| Compound | Space group | System | Theory | Result | observed |
|---|---|---|---|---|---|
| zinc blende ZnO | - | - | PBE | lattice parameter a 4.629 Å; volumetric mass density 5.450 g/cc; nearest-neighbor distance averaged over all atoms 2.004 Å; average distance from Zn to its 4 nearest neighbors 2.004 Å | a = 4.47 Å (zinc-blende); ZnO (wurtzite, P63mc): density 5.675 g/cm³ (298 K, X-ray) |
| NiSi$_{3}$P$_{4}$ | I-42m, no. 121 | substitutional Au on the Ni site (AuNi), 1 out of 4 | PBEsol | lattice parameter a 5.208 Å; length of lattice vector c 10.36 Å; mean distance between the dopant and its 4 nearest neighbours 2.355 Å; change in cell volume per atom 1.892 % | - |